First-principles data

GGA-PBEsol run on In₂Ga₃AlSb₅As (space group No. 8) finished: energy of mixing from In2Ga3AlAs6 and In2Ga3AlSb6 in the Cm structure = 17.03 meV/atom